Simulation summary

* CsNiRhBr6 (P312): r²SCAN+U+rVV10 formation energy -0.89 eV atom⁻¹